First-principles data

| Crystal | Symmetry | Case | Theory | Cell volume per atom [Å³/atom] |
|---|---|---|---|---|
| tetragonal Ag5Li3 | #123 | 3 GPa | DFT-r2SCAN | 16.4 |